Computed values

With HSE06 on r2SCAN geometries, we obtain for an O atom (bonded to 4 In; 2.81 Å from the defect) at interstitial H (charge -1; as a hydroxyl; nearest metals In at 2.5 Å, In at 2.6 Å, In at 2.8 Å, In at 2.8 Å and In at 3.0 Å) in In₂O₃ (amorphous) (remark: such values missed their lab check; a learned potential made the glass; it may ionize in a larger cell; metals trap two of the electrons, and in HSE06 such forms are almost never as stable as charge +1; includes a lasting rearrangement of the glass) a ¹⁷O quadrupole coupling C_Q (eQV_zz/h) of 1.66 MHz.
With HSE06 on r2SCAN geometries, we obtain for an O atom (bonded to 2 In and 1 Ga; 3.89 Å from the defect) at interstitial H (charge -1; as a hydroxyl; nearest metals Ga at 2.3 Å, Ga at 2.4 Å, In at 2.7 Å, In at 2.8 Å and In at 3.0 Å) in a-In–Ga–Zn–O with cation ratio In:Ga:Zn = 2:3:1 (remark: such values missed their lab check; a learned potential made the glass; metals trap two of the electrons, and in HSE06 such forms are almost never as stable as charge +1; includes a lasting rearrangement of the glass) a ¹⁷O quadrupole coupling C_Q (eQV_zz/h) of 3.70 MHz.